Formula & Method & Remark & Log10 of the desorption rate constant in s⁻¹ (200 °C) & Log10 of the desorption rate constant in s⁻¹ (300 °C) & Log10 of the desorption rate constant in s⁻¹ (400 °C) \\
\hline
Al(N(CH3)2)2I adsorbed on Al/Cu-terminated η2-CuAl(001) (axes b < c < a) & detailed balance with unit sticking on optB88-vdW//rev-vdW-DF2 & the same calculation in rev-vdW-DF2 missed its lab check on binding energies & -15.3 & -9.1 & -4.8 \\
CH₃NH₂ adsorbed on the Al/Cu-terminated (101) surface of θ-CuAl₂ & detailed balance with unit sticking on rev-vdW-DF2 & this method missed its lab check on binding energies & 5.9 & 7.7 & 8.9 \\